First-principles data

Crystal & Space group & System & Method & Remark & Ionization potential (IP) [eV] \\
\hline
In2AlAsSb2 & Imm2, No. 44 & (0 1 0) slab, film 6.6 angstroms in thickness & r2SCAN & - & 5.0 \\
In6Se5S & Cm, No. 8 & isolated sheet, 1-layer-thick film & PBE0@PBE & doubtful & 6.8 \\